DFT results

formula & system & theory & remark & result \\
\hline
SiH3 adsorbed on Si-terminated ZrSi2(021) (axes c < a < b) & - & rev-vdW-DF2 & - & shortest bond from adsorbate Si to surface Si 2.32 Å; shortest Si–Zr bond length between adsorbate and surface 3.00 Å; shortest H–Zr bond length between adsorbate and surface 2.16 Å; longest Si-H bond length in the adsorbate 1.56 Å \\
atomic Si adsorbed on Si-terminated tetragonal MoSi2(112) precovered with 12.1 O per nm² & 1.24 nm² cell & rev-vdW-DF2 & the surface itself rearranges; the layer rearranges into a higher form than its reference, and a lower one may exist; the layer has a lower arrangement that the search missed; may include a further rebuilding of the surface & shortest bond from adsorbate Si to surface Si 2.20 Å; shortest Si–Mo bond length between adsorbate and surface 2.62 Å \\
SiH2(NMe2)2 adsorbed on bare C54-TiSi2(001) & intact molecule, surface coverage 0.64 nm^-2 & r2SCAN+rVV10 & the thin slab distorts; the surface is metastable, as it has a lower form & shortest adsorbate Si–surface Si bond length 2.38 Å; shortest bond from adsorbate N to surface Ti 2.19 Å; largest change in silicon-nitrogen bond length on adsorption 0.261 Å; largest change in silicon-hydrogen bond length on adsorption 0.071 Å; largest change in carbon-nitrogen bond length on adsorption 0.029 Å \\
SiHI$_{2}$ adsorbed at the (011) face of PtSi with Si termination (axis convention b < a < c) & - & rev-vdW-DF2 & - & shortest bond from adsorbate Si to surface Si 2.34 Å; I–Si bond length in the adsorbate 2.48 Å; Si–H bond length in the adsorbate 1.49 Å \\